r2SCAN+rVV10 run on Q³ α-cristobalite SiO₂(101) surface (4.9 SiOH nm⁻²), band of the bend of OH bonded to Si (mixed with the bend of OH bonded to Hf and Si; one mode per cell) at the reacting site after the step Hf-O-H* + Ti(OMe)4 → Hf-O-Ti(OMe)3* + MeOH (earlier: HfCl4 binds at O-H and loses Cl as HCl, then H2O replaces the grafted group's Cl with OH, releasing HCl (three times)), A_cell = 1.6 nm² (remark: the product may have lower forms) finished: contribution of the assigned motion to the band = 51 %
a mean-field microkinetic model on r2SCAN+rVV10//rev-vdW-DF2 (worse than guessing on published processes) run on thermal ALD of Mo on Mo(321) from MoO2(acac)2, then HCOOH, doses: 10 Pa for 2 s then 100 Pa for 10 s, with 5 s purges, acac: acetylacetonate (remark: this model missed its lab check; every site acts as a step edge in the model; the precursor already loosens a ligand as it lands; the model has no sink for the precursor's carbon, so any that stays limits growth; saturation is unsure, as dense layers rebuild the surface; no growth of Mo, with solid C favoured; that may be false, as this functional puts deposition too far uphill) finished: net growth per cycle (GPC) of Mo at 100 °C = 0.00 atoms/nm², net growth per cycle (GPC) of Mo at 200 °C = 0.00 atoms/nm², net growth per cycle (GPC) of Mo at 300 °C = 0.00 atoms/nm²
HSE run on wurtzite ZnO (P63mc), Ga on Zn's site next to N on O's site, charge +1, spin 1/2, about Cs symmetry, nucleus: O with 4 Zn at 1.94 to 2.03 Å, 3.16 Å from the atom with the most spin finished: p-projected spin magnetization within the atom's PAW sphere = 0.046 electrons
r²SCAN run on InAs (F-43m), (111) surface, 21.2 Å slab, relaxed in the 1×1 cell, cut between atomic planes 2.65 Å apart, with In outermost on one side and As on the other, on the side cut with As outermost, for the In atom 0.83 Å below the outermost atom (remark: may depend on the slab's thickness) finished: outward displacement from the ideal bulk position = 0.05 angstrom, in-plane displacement from the bulk position = 0.00 angstrom, partial charge from Bader analysis = 0.79 e, d_min(In-As) = 2.628 angstrom, on-site magnetic moment m = 0.00 μB
DD-RSH-CAM run on Ga7AlAs8 (F-43m), W on Al's site, an ordered alloy finished: highest stable charge state = 1 e, lowest stable defect charge state = -1 e
HSE run on wurtzite AlN (P6₃mc), Zn-Mg pair (Zn_Al–Mg_Al), minimum-energy configuration at every charge state (remark: not checked against measurements) finished: hydrostatic strain-induced shift in formation energy for charge state q = -1 at ΔV/V = -1.5%, with E_F at the valence band maximum = 174 meV, hydrostatic strain-induced shift in formation energy for charge state q = -1 at ΔV/V = +1.5%, with E_F at the valence band maximum = -175 meV, strain-induced shift in formation energy under -2% in-plane biaxial strain on (001), q = -1, E_F = E_VBM = 633 meV, strain-induced shift in formation energy under +2% in-plane biaxial strain on (001), q = -1, E_F = E_VBM = -682 meV, change in defect formation energy at -1% strain under uniaxial stress along [100] for charge state -1, most favorable orientation, Fermi level at the VBM = 117 meV, change in defect formation energy at +1% strain under uniaxial stress along [100] for charge state -1, most favorable orientation, Fermi level at the VBM = -127 meV
optB88-vdW//rev-vdW-DF2 run on the reaction Ti(N(CH3)2)2(NH3)Cl2* → Ti(N(CH3)2)2(NH3)Cl* + Cl* on N/Ti-terminated TiN(100) (remark: this method puts whole depositions too far uphill) finished: Δ_rE for separately adsorbed species = 0.97 eV
r2SCAN+rVV10 run on hydrogen-terminated germanium (110) with one Ge-H bond per top-layer atom, etch step (*Ge)(*GeH)2GeF + HF(g) + H2O(g) → (*GeH)2GeF2 + *GeH + H2O(g) (HF breaking the Ge-Ge back bond, with H2O as the proton's relay), 1.36 nm² slab model finished: zero-point contribution to the activation barrier measured from the adsorbed reactant = -0.04 eV, zero-point vibrational energy (ZPVE) contribution to the transition state energy relative to isolated reactants = 0.13 eV, zero-point energy correction to the co-adsorption energy of the two reactant molecules = 0.16 eV, zero-point contribution to ΔE_rxn from separated reactants to separated products = 0.00 eV
rev-vdW-DF2 run on *Hf(NH₃)I₄ → *Hf(NH₃)I₃ + *I on the Hf/N-terminated HfN(100) facet finished: d(Hf–I) at the transition state for the bond being cleaved = 3.94 angstrom, magnitude of the imaginary vibrational wavenumber at the saddle point, slab kept rigid = 28 cm⁻¹, net atomic Bader charges summed over the adsorbate in the transition state = -0.98 e, ΔE_ZPE‡ for the forward reaction = -0.01 eV
G0W0@ωB97X-D3(BJ)//ωB97X-D3(BJ) run on gaseous MoO2FCl, name: chlorofluorodioxomolybdenum (remark: not checked against measurements) finished: negative of the energy of occupied level 13 relative to vacuum, counted from the highest, degenerate levels grouped = 29.3 eV, negative of the energy of occupied level 14 relative to vacuum, counted from the highest, degenerate levels grouped = 36.8 eV
one-shot HSE06 on r2SCAN+rVV10 orbitals and geometries run on substrate-free ZrO₂ film 6 cation layers thick, cut parallel to the (001) plane of the monoclinic P21/c crystal, 2×1, no adsorbates, 1 Be_Zr + 1 V_O / 54 Å², dopants in the outermost cation layer (remark: the same calculation in r2SCAN+rVV10 missed its lab check; the doped film is only metastable with the dopants in the middle) finished: E_seg of Be from mid-film, negative = favorable = -1.785 eV per Be
PBE0-D3(BJ)/SMD//B3LYP-D4 with no outer waters run on the aqueous equilibrium [V(H2O)6]³⁺ + C2H3O2⁻ ⇌ [V(C2H4O2)(OH)(H2O)4]²⁺ + H2O, ligand, in any protonation state: acetate (remark: the same calculation in ωB97M-V/SMD missed its lab check; the method's mean absolute error on like measurements is 10.0 log units) finished: log10 of the stability constant at 25 °C = 15.9
r²SCAN run on CoSi (P2₁3), one H atom captured by the Co monovacancy, H adjacent to 2 Co and 1 Si, including the cost of creating the Co vacancy, relative to gas-phase H₂ and pure cobalt (remark: not checked against measurements) finished: E_sol (no ZPE) = 1.90 eV, E_sol (with ZPE) = 1.95 eV
RPBE//r2SCAN+rVV10 run on β-Si₃N₄(0001) (Cl: 6.0 nm⁻², NH: 6.0 nm⁻²), etch step (*N)2(*NH)SiCl + HF(g) → (*N)(*NH)SiClF + *NH (HF breaking the Si-N back bond (to *N)), 1.50 nm² slab model (remark: r2SCAN+rVV10 missed its lab check on barriers; a higher saddle may lie on the way) finished: reaction barrier measured from the adsorbed initial state = 2.12 eV, barrier height relative to the separated reactants = 2.10 eV, activation energy of the reverse reaction = 1.71 eV
r²SCAN run on initially bare cubic TaN(100), then modified (added Cl: 2.6 per nm²), recoil ejection of Cl from the surface, momentum imparted along the outward normal to the topmost atom, Cl, held to the surface by 1 Cl-Ta bond, 0.77 nm² surface cell at 0 K (remark: not checked against measurements) finished: energy cost of removing a neutral chlorine atom with all atomic positions fixed = 4.61 eV
HSE06 on r2SCAN+rVV10 geometries run on polar Pca2₁ Hf₀.₂₅Zr₀.₇₅O₂ containing Mg on 6.25% of cation sites together with compensating O-site vacancies on 3.12% of O sites, cell relaxed to zero stress, single Zr₂₃Hf₇Mg₂O₆₂ SQS, lowest-energy polarization inversion path found with no imposed uniformity, 32 f.u. (remark: not checked against measurements) finished: energy barrier to polarisation reversal, ΔE_b = 20.0 meV per formula unit
r²SCAN run on amorphous oxide of Ga and Zn in the atomic ratio 1:2, O atom (bonded to 4 Zn; 2.94 Å from the defect) at an O vacancy holding one H (charge +1; as H on metal; the missing O was bonded to 1 Ga and 3 Zn; nearest metals Zn at 1.7 Å, Zn at 2.3 Å, Zn at 2.5 Å, Zn at 2.6 Å and Ga at 3.3 Å) (remark: such values missed their lab check; a learned potential made the glass; includes a lasting rearrangement of the glass; the sign means little, as η is near 1) finished: electric quadrupole coupling constant C_Q of the O-17 nucleus = 1.50 MHz, asymmetry η_Q of the quadrupole coupling tensor = 0.91
rev-vdW-DF2 run on clean InP(110), band of the antisymmetric Hf-Cl stretch of Cl bonded to Hf and In (one mode per cell) at the reacting site after the step HfCl4 → HfCl3* + Cl*, A_cell = 1.5 nm² (remark: the product may have lower forms) finished: harmonic frequency = 351 cm⁻¹
r²SCAN run on amorphous oxide of Ga and Zn in the atomic ratio 2:1, O atom (bonded to 2 Ga and 2 Zn; 3.86 Å from the defect) at an O vacancy holding one H (charge +1; as H on metal; the missing O was bonded to 2 Ga and 1 Zn; nearest metals Ga at 1.7 Å, Zn at 2.0 Å, Ga at 2.5 Å, Zn at 2.9 Å and Ga at 3.1 Å) (remark: not checked against measurements; a learned potential made the glass; includes a lasting rearrangement of the glass; without the cell's charged background, about 0.2 eV higher per unit of positive charge; with the core hole its sign may differ) finished: initial-state O 1s core-level binding energy shift relative to the O average in the defect-free film = -0.64 eV, O 1s BE shift (initial state only, same atom, defective minus pristine) = -0.26 eV
r2SCAN on HSE06 geometries run on ZrSiO4 (I41/amd), P on Si's site, charge 0, spin 1/2, about Cs symmetry, nucleus: O with 1 P at 1.55 Å and 2 Zr at 2.24 to 2.35 Å, 4.35 Å from the atom with the most spin, mean of 2 alike (remark: this charge is never the stable one) finished: ¹⁷O quadrupolar coupling constant C_Q = -5.38 MHz, net spin within the atom's Voronoi cell = 0.002 electrons
GGA-PBEsol run on W (Im3̄m), Ti substituting for W at a ⟨100⟩ edge dislocation, Burgers vector b = ⟨100⟩, ξ = ⟨011⟩, glide on (011), linear defect density of 1 per 8.9 Å (remark: the same calculation in r2SCAN missed its lab check) finished: binding energy to the dislocation (positive = attractive) = 0.22 eV
rev-vdW-DF2 run on reaction Al(N(CH3)2)* + H* → Al* + HN(CH3)2* on Al-terminated D023-ZrAl3(110) (remark: this method missed its lab check; the saddle is only one stage's, and another may be higher; DFT didn't follow the whole path) finished: barrier height from the separately adsorbed reactants = 1.65 eV
r²SCAN run on amorphous 1:1:4 indium-gallium-zinc oxide, Zn atom (bonded to 4 O; 3.61 Å from the defect) at an O vacancy holding one H (charge -1; as H on metal; the missing O was bonded to 2 Ga and 2 Zn; nearest metals Zn at 1.3 Å, Ga at 1.9 Å, Ga at 2.4 Å, Zn at 2.5 Å and Zn at 2.9 Å) (remark: such values missed their lab check; a learned potential made the glass; metals trap two of the electrons, and in HSE06 such forms are almost never as stable as charge +1) finished: ⁶⁷Zn quadrupolar coupling constant C_Q = 12.8 MHz, asymmetry η_Q of the quadrupole coupling tensor = 0.57
rev-vdW-DF2 run on SiH₃SiHSiH₃ adsorbate on Ni/Si-terminated NiSi(111) with a preadsorbed dmap density of 1.9 nm⁻², 1.54 nm² cell, dmap: 1-dimethylamino-2-propoxide (remark: this method missed its lab check on clean surfaces; the layer has a lower arrangement that the search missed) finished: ΔE_form (ref. SiH₄(g) and H₂(g)) = -0.82 eV